Ba4Tb2Cd3S10 [Cmc2_1] by r²SCAN+rVV10 → electron m* (∥ a) 0.31 m0, m_e* along c 0.57 m0, effective electron mass in the b direction 1.2 m0
KFe4HC13O13 [Cc], 57Fe Mössbauer resonance by r²SCAN+rVV10 → mean isomer shift δ (vs. α-Fe) -0.19 mm/s
TaNb2S6 [C2/m] by r²SCAN+rVV10 → Ta-5d N(E_F) per eV per Ta atom 0.55, Nb-4d N(E_F) per eV per Nb atom 0.97, S-3p N(E_F) per eV per S atom 0.17
Rh6GeB3 [P2_1/m] by DFT-r2SCAN → shortest Rh–B bond length 2.09 angstrom, shortest Rh–Ge bond length 2.44 angstrom
CrCmTeO6 [P-31c] by r²SCAN+U shifted to the HSE06 gap → n_o(589 nm) 2.03, refractive index for 589 nm light polarised parallel to the c-axis 1.97
AcZrRuO6 [P312] by DFT-HSE06 → calculated direct gap E_g^dir 3.01 eV
PSeS3 [P2_1/c] by r²SCAN+rVV10 → mean Bader atomic volume of phosphorus 11.6 Å3, mean Bader atomic volume of selenium 27.1 Å3, mean Bader atomic volume of sulfur 29.8 Å3
ScRuAl3 [Pm-3m] by DFT-r2SCAN → Sc-3d N(E_F) per eV per Sc atom 0.34, Ru-4d N(E_F) per eV per Ru atom 0.47, Al-3p N(E_F) per eV per Al atom 0.16
BiMgO3 [R-3] by DFT-r2SCAN → valence-band separation E_v1 − E_v2 1.18 eV
CaRu2B2 [I4/mmm] by DFT-r2SCAN → occupation n_4d per Ru atom 7.4, occupied Ru 4d band center relative to the Fermi level -2.81 eV, occupation n_2p per B atom 2.3, occupied B 2p band center relative to the Fermi level -3.47 eV
Cs2AgCuF6 [I4/mmm] by r²SCAN+U → net magnetic moment μ 0.00 μ_B/atom
ordered Hf0.75Zr0.25Pd3 [P4/mmm] by DFT-r2SCAN → imaginary part of the dielectric constant due to interband transitions at 3 eV 25, imaginary part of the dielectric constant due to interband transitions at 5 eV 8.5
SrHo2S4 [Pnma] by DFT-r2SCAN → G 35.8 GPa, E-modulus 91.0 GPa, lateral contraction ratio ν 0.27, volumetric mass density 5.34 g/cm^3, bulk modulus of elasticity 65.1 GPa, universal anisotropy 0.20; vs measured: density 5.37 g/cm³ (CaFe2O4 type, X-ray density)
Y6ScMg5 [Immm] by DFT-r2SCAN → net magnetization 0.017 T, spin polarization at E_F 13 %
Mg3HfPt4 [Pmma] by DFT-r2SCAN (remark: metallic, and in good metals electrons carry most of the heat) → ratio of bulk modulus to shear modulus 2.41, longitudinal sound velocity 4.24 km/s, shear wave velocity 2.19 km/s, average sound speed v_avg 2.45 km/s, Debye characteristic temperature 288 K, glass limit of κ_lat 0.75 W/mK
Tl2AgU2Se6 [C2/m] by r²SCAN+rVV10 → electronic density of states at the Fermi level N(E_F) 0.15 per eV per atom